DFT results

With r2SCAN+rVV10, we obtain for MoCl5 adsorbed on a full inhibitor layer of butylamine (bound by BuNH2 → C4H10N* + ½ H2; 5.6 per nm²) on TiN(100) (clean surface) (A = 1.78 nm² per cell) (remark: not checked against measurements; the adsorbed precursor is ionized, so this holds only at about one per cell) an energy change on adsorption of the intact molecule (negative if bound) of -1.61 eV.